| compound | case | theory | remark | result |
|---|---|---|---|---|
| a Si dangling bond (backed by two N and one O) near the interface of Si4O5N2 on Si(001) | 4.1 Å into the amorphous Si4O5N2 from interface 1, total charge 0, reaction: Si-H + HCl → Si-Cl + H2 | HSE06 | one path at one site in one model; not checked against measurements | energy of the initial state relative to the neutral passivated site alone and HCl in the gas 0.69 eV; energy of the transition state relative to the neutral passivated site alone and HCl in the gas 1.37 eV; energy of the final state relative to the neutral passivated site alone and HCl in the gas 0.71 eV; reaction energy from separated reactants to separated products 0.62 eV |
| trivalent carbon defect bonded to three silicon atoms near the interface of SiO2 on the polar faces of 4H-SiC | 0.8 Å into the 4H-SiC from interface 2, the C face, (000-1), of 4H-SiC against SiO2, total charge 0, reaction: C-H + HCl → C-Cl + H2 | HSE06 | one path at one site in one model; the reactants have a lower arrangement; not checked against measurements | energy of the initial state relative to the neutral passivated site alone and HCl in the gas 0.72 eV |